Crystal, Space group, System, Method, Remark, Result
hexagonal yttrium indium oxide, "P63cm, No. 185", "P_{O} center (site 3 of 4), 1 in 18", PBEsol, -, total spin magnetic moment of the cell 1 μB; largest single-site spin moment (m_max) 0.398 μB
CoPd4Al5, "P4/mmm, No. 123", -, MACE-MPA-0 (machine-learned potential), -, volume per atom 13.8 Å3/atom
antifluorite magnesium germanide, "Fm-3m, No. 225", "Ir_{Mg} center, 1 in 32", PBEsol, "doubtful: the moment doesn't fit the electron count, so bands are partly filled on this k-mesh", total spin magnetic moment of the cell 1.658 μB; largest single-site spin moment (m_max) 0.461 μB
Zr2Sb, "I4/mmm, No. 139", -, PBEsol, -, volume per atom 21.9 Å3/atom
CaMgGa2Al, "I-4m2, No. 119", -, r2SCAN, -, unit cell dimension a 4.278 Å; c 11.39 Å; ρ 3.676 g/cm3; average nearest-neighbor distance 2.712 Å; shortest nearest-neighbor distance 2.466 Å
LaIr, P63/mmc, "(10-10) surface, 15.4 Å film", vdW-DF-cx, -, WF 1.79 eV
Mn3N, "P-6m2, No. 187", "(11-20) face, 5.1 Å film", PBEsol, doubtful, γ_surf 3.60 J/m2
Cs2Cd2SPo2, "C2/m, No. 12", "(010) face, 7.1 Å film", PBEsol, -, γ_surf 0.29 J/m2
NbNi4, "Imma, No. 74", "(001) face, 18.3 Å film", HSE06, -, calculated VBM–CBM gap 0.00 eV
TiNb5Ni9, Cm, -, PBEsol, -, calculated VBM–CBM gap 0.00 eV
Ru3Pt, P63/mmc, "Mn substituting for Ru, 16.7% Mn", r2SCAN, -, electronic DOS in a window of about ±0.4 eV centered on the Fermi energy 0.914 states/eV per atom; spin polarization near the Fermi level 16.64 %; total spin magnetic moment of the cell 1.825 μB; largest single-site spin moment (m_max) 3.602 μB
FeCu8, "I4/mmm, No. 139", "(001) face, 3.5 Å film", HSE06, not the ground state, calculated VBM–CBM gap 0.00 eV
CsAsH, C2/m, "(010) surface, 5.6 Å film", HSEsol, -, electron affinity 0.68 eV
In3Ga2As2Sb3, C2, -, PBEsol+D3(BJ), doubtful: it includes the strain energy of another functional's geometry, ΔE_f -0.08 eV atom⁻¹
SnGe3C, "Cm, No. 8", -, PET-OMAD-S (machine-learned potential), -, volume per atom 19.6 Å3/atom
Au3Cu8, C2/m, "neutral Au vacancy (next to 12 Cu), 33-atom cell", r2SCAN, -, average outward breathing displacement of the defect's nearest neighbours -0.075 Å; greatest distance moved by any host atom 0.110 Å
rhombohedral CaC6, -, -, PBEsol, -, electronic DOS in a window of about ±0.2 eV centered on the Fermi energy 0.205 states/eV per atom
Hf5Ru4In, "P4/mmm, No. 123", "(110) face, 6.7 Å film", r2SCAN, -, γ_surf 2.17 J/m2
Mo6IrCu, "Pm-3, No. 200", "Ag_{Cu} center, 1 in 4", HSE06, -, substitutional energy 0.99 eV
MgPbSSe, "P-6m2, No. 187", "P_{S} center (next to 6 Mg), 1 in 8", M08-SO, -, total spin magnetic moment of the cell 1 μB; largest single-site spin moment (m_max) 0.303 μB
ZrAuGa2, P4/mmm, "neutral Au vacancy, 32-atom cell", HSE06, -, electronic DOS in a window of about ±0.4 eV centered on the Fermi energy 0.336 states/eV per atom
Ca2CdI6, "P-31m, No. 162", "2D slab, 1 layer", LDA, -, ionisation energy 6.85 eV
ZnSnPAs, "I212121, No. 24", "Ge_{As} center, 1 in 8", LDA, -, calculated energy gap between occupied and unoccupied states 0.000 eV
Ca3ZnAl3Sn2, "P31m, No. 157", "Sb_{Sn} center, 1 in 12", HSE06, -, electronic DOS in a window of about ±0.4 eV centered on the Fermi energy 0.287 states/eV per atom
Mg2ZnO3, "Ama2, No. 40", "(010) face, 7.9 Å film", r²SCAN+D3(BJ)-ATM, -, ionisation energy 6.00 eV
Pd4GaAl3, "R3, No. 146", "neutral Ga_{Pd} center (13-fold site), 32-atom cell, from the pure elements", r²SCAN+rVV10+SOC, doubtful: it includes the strain energy of another functional's geometry, defect formation energy 1.54 eV
Ba4CaTe5, "R-3m, No. 166", "(11-20) face, 9.6 Å film", MS0, -, calculated minimum vertical band gap 2.160 eV
ZrMo6P4, "P-6m2, No. 187", -, SevenNet-l3i5 (machine-learned potential), -, arithmetic mean of the Voigt and Reuss shear moduli 67.82 GPa; VRH Young's modulus 184.4 GPa; elastic stiffness constant C11 291.9 GPa; elastic stiffness constant C12 184.5 GPa; elastic stiffness constant C13 184.4 GPa; elastic stiffness constant C33 276.4 GPa
CrPO5, "Cc, No. 9", "neutral Va_{P} center, 28-atom cell", r2SCAN, -, total spin magnetic moment of the cell 1 μB
LaPtAs, "P63/mmc, No. 194", "Ag_{Pt} center, 1 in 8", AM05, -, electronic DOS in a window of about ±0.4 eV centered on the Fermi energy 0.490 states/eV per atom
HfZrIn2N4, "Imma, No. 74", -, optB88-vdW, doubtful: it includes the strain energy of another functional's geometry, ΔE_mix vs. P4/nmm HfInN2 and P4/nmm ZrInN2 -1.575 meV/atom
neodymium arsenate, "I41/a, No. 88", "(001) face, 8.6 Å film", r2SCAN, -, largest single-site spin moment (m_max) 2.916 μB